First-principles data

Ta2WN3 [P-6] | PBEsol | electrical resistivity at 300 K 36.5 micro-ohm cm